In the lab, AgI (phase not stated) shows a band gap of 2.8 eV (direct). According to DD-r²SCANH with spin-orbit coupling, NaCl-type silver iodide has a calculated bandgap energy of 1.84 eV.
At the r²SCAN+rVV10 level, CuNb₃S₆ [#182] shows an enthalpy of formation of -1.16 eV/atom.
According to r²SCAN+U, BeAlMoO₄ [#62] has an enthalpy of formation of -2.80 eV/atom.
At the r²SCAN level, PbZrS₃ [#62] shows a theoretical density of 5.32 g/cm³, a decomposition energy ΔE_d (compound minus competing phases) of -17 meV per atom and an E_coh per atom of 4.83 eV/atom.
According to GW (G0W0@r²SCAN), ZrTaN3 [Pnma] (start: r²SCAN) has a calculated bandgap energy of 1.93 eV.
At the r²SCAN level, LiFeSe₂ [#7] shows a magnetization M of 0.00 μB per atom.
According to r²SCAN, Sr₂NiFeO₆ [#225] has a theoretical density of 5.85 g/cm³, a decomposition energy ΔE_d (compound minus competing phases) of 61 meV per atom, an E_coh per atom of 5.04 eV/atom and a Fermi-level density of states of 0.33 per eV per atom.
At the GGA-PBEsol level, LaCo₄Tl₄ [#87] (remark: the magnetic order is undecided) shows a maximum local magnetic moment of 1.41 μB, a μ_0M of 0.00 T, a spin polarization ratio at the Fermi energy (absolute value) of 0.0 % and an energy gain of the FM state over the most stable alternative spin configuration of -1 meV per magnetic atom.